## vitreous Ta2O5, reaction Ta-O + NH3 → Ta-NH2 + H-O of one molecule with one Ta-O bond, for one 2.13 Å Ta–O linkage taken as typical, its attacked Ta starting with 6 bonds to O and its outgoing O with 3 to Ta at 98° and 147° to the linkage, once the molecule has reacted
r2SCAN+rVV10 results
remark: a learned potential made the glass; other bonds change too; the attacked bond doesn't fully break
distance from the attacked Ta to the leaving O: 2.34 Å
distance from the attacked Ta to the molecule's N: 2.15 Å
distance from the molecule's N to the transferred H: 3.19 Å
distance from the leaving O to the transferred H: 1.01 Å